First-principles data

| formula | case | theory | remark | result |
|---|---|---|---|---|
| atomic H adlayer on Si/Ti-terminated Ti5Si3(0001) | surface cell area 1.44 nm² | optB88-vdW//rev-vdW-DF2 | not checked against measurements | mean formation energy per adsorbate (2.1 per nm², against H2(g)) -1.33 eV; mean formation energy per adsorbate (4.2 per nm², against H2(g)) -0.94 eV |
| NH2* on Ru(0001) | surface cell area 1.02 nm² | r²SCAN+rVV10//rev-vdW-DF2 | - | mean formation energy per adsorbate (1.0 per nm², against NH3(g) and H2(g)) -0.81 eV; mean formation energy per adsorbate (3.9 per nm², against NH3(g) and H2(g)) -0.75 eV; mean formation energy per adsorbate (7.9 per nm², against NH3(g) and H2(g)) -0.75 eV; mean formation energy per adsorbate (9.8 per nm², against NH3(g) and H2(g)) -0.56 eV; mean formation energy per adsorbate (11.8 per nm², against NH3(g) and H2(g)) -0.43 eV; mean formation energy per adsorbate (12.8 per nm², against NH3(g) and H2(g)) -0.28 eV |
| N/Rh(211) adlayer system with atomic N | surface cell area 1.07 nm² | r²SCAN+rVV10//rev-vdW-DF2 | the surface itself rearranges; may be far too high, as forms that rebuild the surface were set aside; the slab's lower magnetic state isn't used | mean formation energy per adsorbate (15.0 per nm², against N2(g)) 0.40 eV |
| CH2CHCH2* on Mo(110) | surface cell area 1.12 nm² | r²SCAN+rVV10//rev-vdW-DF2 | a forced packing, past saturation | mean formation energy per adsorbate (6.2 per nm², against CH4(g) and H2(g)) 2.69 eV; mean formation energy per adsorbate (7.1 per nm², against CH4(g) and H2(g)) 3.10 eV |
| an adlayer of NH2 on Si-terminated C54-TiSi2(111) | 1.36 nm² cell | r²SCAN+rVV10//rev-vdW-DF2 | not checked against measurements; the surface itself rearranges; may be far too high, as forms that rebuild the surface were set aside | mean formation energy per adsorbate (11.7 per nm², against NH3(g) and H2(g)) -0.51 eV; mean formation energy per adsorbate (13.2 per nm², against NH3(g) and H2(g)) -0.45 eV; mean formation energy per adsorbate (15.4 per nm², against NH3(g) and H2(g)) -0.27 eV |
| an adlayer of SiCl on Mo/Si-terminated tetragonal MoSi2(110) | 1.25 nm² cell | r²SCAN+rVV10//rev-vdW-DF2 | not checked against measurements; at best metastable in rev-vdW-DF2 | mean formation energy per adsorbate (8.8 per nm², against SiH4(g), HCl(g) and H2(g)) -1.32 eV |
| SiF* on Ir(111) | surface cell area 1.03 nm² | r²SCAN+rVV10//rev-vdW-DF2 | the surface itself rearranges; at best metastable in rev-vdW-DF2; lies above a mixture of thinner and denser layers in rev-vdW-DF2 | mean formation energy per adsorbate (14.5 per nm², against HF(g), SiH4(g) and H2(g)) -2.10 eV |
| NH2-covered Co/Si-terminated CoSi2(110) | surface cell area 1.21 nm² | RPBE//rev-vdW-DF2 | not checked against measurements | mean formation energy per adsorbate (0.8 per nm², against NH3(g) and H2(g)) -0.58 eV; mean formation energy per adsorbate (3.3 per nm², against NH3(g) and H2(g)) -0.44 eV; mean formation energy per adsorbate (4.9 per nm², against NH3(g) and H2(g)) -0.39 eV; mean formation energy per adsorbate (6.6 per nm², against NH3(g) and H2(g)) -0.25 eV; mean formation energy per adsorbate (8.2 per nm², against NH3(g) and H2(g)) -0.13 eV; mean formation energy per adsorbate (9.9 per nm², against NH3(g) and H2(g)) -0.02 eV |
| CH3O adlayer on the Sc/Si-terminated ScSi(010) surface (c < a < b) | surface cell area 1.16 nm² | rev-vdW-DF2 | not checked against measurements | mean formation energy per adsorbate (0.9 per nm², against CH4(g), H2O(g) and H2(g)) -0.69 eV; mean formation energy per adsorbate (2.6 per nm², against CH4(g), H2O(g) and H2(g)) -0.69 eV |
| adlayer of atomic Si on Si-terminated IrSi(011) (axes b < a < c) | surface cell area 1.57 nm² | RPBE//rev-vdW-DF2 | not checked against measurements; lies above a mixture of thinner and denser layers in rev-vdW-DF2 | mean formation energy per adsorbate (5.1 per nm², against SiH4(g) and H2(g)) -0.29 eV |
| atomic I adlayer on Al/Sc-terminated Al3Sc(111) | surface cell area 1.16 nm² | rev-vdW-DF2 | not checked against measurements | mean formation energy per adsorbate (6.0 per nm², against I2(g)) -1.75 eV; mean formation energy per adsorbate (6.9 per nm², against I2(g)) -1.68 eV; mean formation energy per adsorbate (7.7 per nm², against I2(g)) -1.51 eV |
| N(ads) layer on Ni/Si-terminated NiSi(010) (unit cell with b < a < c) | surface cell area 1.16 nm² | optB88-vdW//rev-vdW-DF2 | not checked against measurements; the surface itself rearranges; lies above a mixture of thinner and denser layers in rev-vdW-DF2 | mean formation energy per adsorbate (14.7 per nm², against N2(g)) -0.36 eV |
| EtCp overlayer on the (111) face of nickel | surface cell area 1.32 nm² | RPBE//rev-vdW-DF2 | not checked against measurements | mean formation energy per adsorbate (0.8 per nm², against CH4(g) and H2(g)) 7.74 eV; mean formation energy per adsorbate (1.5 per nm², against CH4(g) and H2(g)) 7.93 eV; mean formation energy per adsorbate (2.3 per nm², against CH4(g) and H2(g)) 7.97 eV; mean formation energy per adsorbate (3.0 per nm², against CH4(g) and H2(g)) 8.43 eV |